Compound & Symmetry & System & Theory & Remark & Result \\
\hline
(101) face of α-cristobalite (SiO2) bearing 4.9 single silanols (≡Si–OH) per square nanometre & - & reaction O-SiH2I* + O → O-SiHI* + OH (hydrogen abstraction by a radical; following O-H* + SiH2I2 → O-SiH2I* + HI; the grafted Si is bonded to one O of the surface), simulation box cross-sectional area: 1.63 nm2 & rev-vdW-DF2//r2SCAN+rVV10 & not checked against measurements & reaction energy from separated reactants to separated products -0.83 eV \\
regular arsenic-arsenic bond near the interface of Al2O3 with the arsenic-terminated (001) face of In0.5Ga0.5As & - & 1.2 Å into the In0.5Ga0.5As from interface 2, the lower As-terminated (001) face of In0.5Ga0.5As against Al2O3, total charge 0, reaction: among the atoms of As-As + HF, a step that breaks As-H, As-As and Al-F and forms As-As, As-H, Al-O, Al-F, O-Al and Al-F & r2SCAN+rVV10 + transition-state theory with a kT/h prefactor & one path at one site in one model; a more direct path may be much lower; not checked against measurements & log10 of the ZPE-corrected forward rate constant in s⁻¹ at 125 °C -2.9; log10 of the ZPE-corrected forward rate constant in s⁻¹ at 400 °C 3.8; log10 of the ZPE-corrected reverse rate constant in s⁻¹ at 125 °C -14.9; log10 of the ZPE-corrected reverse rate constant in s⁻¹ at 400 °C -3.3 \\
monoclinic HfO2 & - & defect pair of the Hf vacancy and a substitutional W impurity at the Hf site, charge -3, spin 1/2, about C1 symmetry, nucleus: O with 1 W at 1.81 Å and 1 Hf at 2.06 Å, 1.81 Å from the atom with the most spin & r2SCAN on HSE06 geometries & - & C_Q(¹⁷O) 2.62 MHz; spin-up minus spin-down electron count in the atom's Voronoi cell 0.000 electrons \\
gaseous Cr(CO)4(N2) & - & name: tetracarbonyl(dinitrogen)chromium & ωB97M-V without VV10//ωB97X-D3(BJ) & not checked against measurements & static isotropic electronic polarizability α_iso 17.0 Å^3 \\
amorphous In-Ga oxide (In:Ga = 1:2) & - & O atom (bonded to 3 Ga at 1.83 to 2.04 Å), defect-free, quenched sample 8 & LAK on r2SCAN geometries & such values missed their lab check; a learned potential made the glass & nuclear quadrupole coupling constant C_Q of ¹⁷O 4.47 MHz \\
Sn-doped antipolar orthorhombic Pbca HfO2 with 6.25% of the cation sites occupied by Sn & - & epitaxially strained to the (111) plane of the polar phase at 0% biaxial strain, in its own lowest-energy orientation, single Hf30Sn2O64 SQS & DFT-LDA & not checked against measurements & min(a_pc, b_pc, c_pc) 4.960 Å; length of the middle pseudocubic axis 5.003 Å; longest pseudocubic lattice parameter 5.180 Å \\
hydroxylated Al2O3(0001) of the α phase, with 15.3 bridging OH groups per nm² & - & reaction O-Ta(NtBu)(NEt2)2* + H2O → O-Ta(NtBu)(NEt2)(OH)* + HNEt2 (co-reactant's ligand exchange; following O-H* + Ta(NtBu)(NEt2)3 → O-Ta(NtBu)(NEt2)2* + HNEt2; the grafted Ta is bonded to one O and two OH of the surface), simulation box cross-sectional area: 1.37 nm2 & r2SCAN+rVV10 & not checked against measurements; includes a rearrangement after desorption & desorption energy E_des of the gaseous product -0.22 eV \\
F overlayer of adatoms on Al-terminated NiAl(100) & - & slab area 1.0 × 10⁻¹⁴ cm² per cell & rev-vdW-DF2 & not checked against measurements; the surface itself rearranges & adsorbate formation energy averaged over the layer, 14.1 nm⁻², with the chemical potential set by F2(g) -4.63 eV \\
hydroxylated MgO(111), with 13.1 bridging OH per nm² & - & reaction O-H* + Si2Cl6 → O-Si(SiCl3)Cl2* + HCl (first ligand exchange; SiCl3 = trichlorosilyl), simulation box cross-sectional area: 0.91 nm2 & transition-state theory on HSE06-D3(BJ)//r2SCAN+rVV10 & r2SCAN+rVV10 missed its lab check on barriers & log10 reaction rate (s⁻¹ per free site, from the gas, 1 Torr, 400 °C) 1.0; log₁₀(k_f / s⁻¹) from the initial state, T = 100 °C 6.1; log₁₀(k_f / s⁻¹) from the initial state, T = 200 °C 7.3; log₁₀(k_f / s⁻¹) from the initial state, T = 300 °C 8.1; log₁₀(k_f / s⁻¹) from the initial state, T = 400 °C 8.7 \\
beta-Ga2O3 & C2/m & defect pair of the Ga vacancy and a substitutional S impurity at the O site, 4 O around the Ga site (mean 1.84 Å) and 3 Ga around the O site (mean 1.87 Å), M = 0 μ_B for charge +1, 1 μ_B for charge 0 & HSE06 hybrid DFT & one charge is never the lowest (negative U); the same atoms are lower as another defect; it has rearranged away from the named sites; such values missed their lab check & energy released on relaxing charge state +1 from the equilibrium geometry of charge state 0 to its own 2.68 eV; electron–phonon coupling strength (Huang–Rhys factor) in charge state +1, from the geometry of charge state 0 38; effective phonon frequency ħΩ for charge state +1 in the +1/0 configuration coordinate diagram 69 meV; effective phonon frequency ħΩ for charge state 0 in the +1/0 configuration coordinate diagram 39 meV \\
monoclinic ZrO2 & - & defect pair of the O vacancy and a substitutional Y impurity at the Zr site, charge +1, on the O site with 3 Zr at 2.05 to 2.16 Å, atom: O with 2 Zr at 2.00 to 2.11 Å and 1 Y at 2.24 Å, 2.2 Å from the defect & r2SCAN ΔSCF & such values missed their lab check & oxygen 1s core-electron binding energy minus its value at the same site in the defect-free lattice 0.20 eV; O 1s BE shift referenced to the mean over O sites in the pristine host -0.03 eV; initial-state contribution to the O 1s core-level shift relative to the same site in the perfect crystal 0.19 eV; final-state contribution to the O 1s core-level shift relative to the same site in the perfect crystal 0.01 eV \\
a-Ga-Zn-O (cation ratio Ga:Zn = 1:2) & - & O atom (bonded to 4 Zn; 2.63 Å from the defect) at an O vacancy holding two H (charge 0; as two H on metals; the missing O was bonded to 1 Ga and 3 Zn; nearest metals Ga at 1.7 Å, Zn at 2.2 Å, Zn at 2.4 Å, Zn at 2.5 Å and Zn at 3.3 Å) & LAK on r2SCAN geometries & such values missed their lab check; a learned potential made the glass; includes a lasting rearrangement of the glass & nuclear quadrupole coupling constant C_Q of ¹⁷O -1.20 MHz \\